At the GGA-PBE level, NiCu₂Ru (P4/mmm) (remark: without LO-TO splitting) shows a highest-frequency Γ mode without LO–TO splitting of 245 cm⁻¹.
According to HSEsol, a sheet of Cd2PCl (+0.8% uniaxial strain in its plane, at right angles to a shortest lattice vector) has a calculated electronic band gap of 0.63 eV.
At the PW91 level, Hf₄Nb₂CN₅ (P-3m1) shows a formation energy of -1.55 eV/atom.
According to GGA-PBE, a sheet of MoReS₄ has an electronic DOS in a window of about ±0.2 eV centered on the Fermi energy of 0.493 states/eV per atom.
According to vdW-DF-cx, Ba₂LaRuO₆ (C2/m) has a formation energy of -2.67 eV/atom.
According to GGA-PBE, cubic PbZrO₃ (remark: doubtful: it includes the strain energy of another functional's geometry) has a formation energy of -2.43 eV/atom.
According to DFT-LDA, Cu₂CdSnO₄ (P312) has an electronic DOS in a window of about ±0.4 eV centered on the Fermi energy of 0.171 states/eV per atom.
At the GGA-PBEsol level, LiSrTiH₆ (F-43m) (-2% uniaxial strain along [111]) shows an a-axis lattice constant of 7.561 Å, a calculated density of 2.283 g/cc, a mean nearest-neighbor separation of 1.940 Å, a shortest Li–neighbor distance in the first coordination shell of 1.904 Å, a longest Li–X distance (X = first-shell neighbor) of 1.963 Å and a mean strain normal to the load axis of 0.717 %.
At the rigid-ion Morse (force field) level, Ba₂SrZr₂SnO₉ (P3m1) (at 4 GPa) shows an average volume per atom of 14.1 Å³/atom.
At the GGA-PBEsol level, InBPAs (Pmm2) (remark: doubtful) shows an electronic DOS in a window of about ±0.2 eV centered on the Fermi energy of 0.104 states/eV per atom.
At the GGA-PBE level, WMoN₂ (P-3m1) (+2% biaxial strain in the (0001) plane, other dimensions held) shows an electronic DOS in a window of about ±0.2 eV centered on the Fermi energy of 0.473 states/eV per atom, an average v_F of 6.834 10⁵ m/s and a mean in-plane normal stress in the tension-positive convention of 14.44 GPa.
At the PBE+D3(BJ) level, Cu₁₅Al₄ (P4/mmm) (+4.5% biaxial strain in the (001) plane) shows an electronic DOS in a window of about ±0.4 eV centered on the Fermi energy of 0.302 states/eV per atom.
According to PET-OMat-S (machine-learned potential), K₂Mg₃Ga₃ (R3m) (+2.25% shear strain between [11-20] and [1-100]) has an energy difference ΔE with respect to the unstrained lattice of 0.211 meV per atom and a shearing stress (τ) of 0.121 GPa.
At the r2SCAN meta-GGA level, 4H-SiC (P6₃mc) (+0.5% uniaxial strain along [0001]) shows a calculated electronic band gap of 2.57 eV. Experimentally, unstrained SiC (4H, P63mc) has a band gap of 3.26 eV (below 5 K).
According to r2SCAN meta-GGA, pyrite-type PtAs₂ has a Poisson's ratio ν_H in the Hill approximation of 0.231, an isotropic aggregate V_P of 5.178 km/s, a speed of sound (shear waves, polycrystal) of 3.062 km/s and a Debye temperature from elastic wave velocities of 384.8 K. In the lab, PtAs2 (Pa-3) shows a Debye temperature of 325 K (approximate).
According to RPBE, Bi₂RuFeO₆ (R3) (remark: not the ground state) has an electronic DOS in a window of about ±0.2 eV centered on the Fermi energy of 0.652 states/eV per atom, a spin polarization near the Fermi level of 29.73 % and a max. atomic spin moment m_s of 3.669 μB.